DFT results

We ran GGA-PBEsol on BaZnGe [P6̄m2] and found that its bulk modulus is 46 GPa.

We ran r²SCAN on ordered Ba₀.₅Ca₁.₅Zn [P4mm] and found that its bulk modulus is 23 GPa.

When Rb₃K₃TeS₂Se₃ [R3] is calculated with PET-OMat-S (machine-learned potential), the bulk modulus is 14 GPa.

When SrPtSb₂ [Cmmm] is calculated with HISS, the bulk modulus is 53 GPa.

When Mg3Al2O6 [R3m] is calculated with PET-MAD-S 1.6 (machine-learned potential), the bulk modulus is 162 GPa.

We ran MACE-MPA-0 (machine-learned potential) on ordered Mg₀.₂₅Cd₀.₂₅Hg₀.₅Te [Cm] and found that its bulk modulus is 35 GPa.

When AuPS2 [Cm] is calculated with rVV10, the bulk modulus is 34 GPa.

When D022 MoNi₃ is calculated with GGA-PBEsol, the bulk modulus is 260 GPa.

When KBaBO₃ [C2/m] is calculated with SevenNet-0 (machine-learned potential), the bulk modulus is 57 GPa.

When Fr2Na3Br5 [C2/m] is calculated with PET-MAD-S 1.6 (machine-learned potential), the bulk modulus is 15 GPa.

We ran PET-MAD-S 1.6 (machine-learned potential) on SrGeTe₂ [R3̄m] and found that its bulk modulus is 43 GPa.

When CaSrSb [I4/mmm] is calculated with GGA-PBEsol, the bulk modulus is 32 GPa.